barium hexafluorotitanate (BaTiF6) [#166], (11-20) face, t_film = 14.8 Å by DFT-r2SCAN -> EA 4.48 eV
FeCoGa [#107], (100) face, t_film = 5.7 Å by HSE12s -> magnetic moment 1.65 μB/atom
TiS5 [#63], sheet, 1 monolayer by PBEsol+DMFT (remark: doubtful: the k-points may have missed a band edge, or a crossing of bands) -> calculated electronic band gap 0.39 eV
Ir7Rh3 [P-1], Pt substituting for Rh (next to 12 Ir), 1 in 9 by optB88-vdW -> density of states within about 0.4 eV of the Fermi energy 1.094 states/eV per atom
ZrTi5C6 [#12], (010) face, t_film = 4.6 Å by DFT (LDA) -> work function Φ 4.28 eV
InBiTe2 [#166], (11-20) face, t_film = 4.5 Å by DFT (LDA) -> IP 4.71 eV
MnPt3O8, neutral O vacancy (next to 3 Pt) in a sheet, 36-atom cell by DFT-HSE06 (remark: not the ground state) -> IP 8.35 eV
La2Cu2O5 [#12], (100) face, t_film = 18.3 Å by OFR2 -> density of states within about 0.2 eV of the Fermi energy 0.279 states/eV per atom
TiTa3Nb2Ge3 [#146] by DFT-HSE06 (remark: doubtful: the cell and its end members may not have kept one structure) -> enthalpy of mixing ΔH_mix from the R3 end members TiNb5Ge3 and TiTa5Ge3 5.035 meV per atom
HgMnF6 [#148], neutral Vac(F), 32-atom cell, chemical potentials of the pure elements by DFT-PBEsol -> energy of formation 3.04 eV
Sc6IrCo5 [#65], (010) face, t_film = 13.1 Å by DFT-r2SCAN -> calculated electronic band gap 0.00 eV
ZrP2O6F2 [#164], sheet, 1 monolayer by SevenNet-0+D3(BJ) (machine-learned potential) -> heat of formation -2.70 eV/atom